Computed values

YbH2 (space group P63/mmc); r2SCAN; formation enthalpy -0.65 eV atom⁻¹; vs measured: YbH2 (Pnma): formation enthalpy = -182 kJ/mol
NaTl3Cl6 (space group P21/c); r2SCAN+rVV10; formation energy relative to the convex hull 1 meV atom⁻¹; cohesion energy 2.92 eV atom⁻¹; mass density 5.14 g/cm³; DFT+SOC formation energy -1.272 eV atom⁻¹
Nb1 Pd2 Sn2 Y1 (space group Pmn2$_1$, no. 31); HSE06; calculated E$_{gap}$ 0.56 eV
Ag4 F3 S2 (space group C2/c, no. 15); r2SCAN; average Bader charge of Ag 0.69 e; average Bader charge of S -0.26 e; average Bader charge of F -0.75 e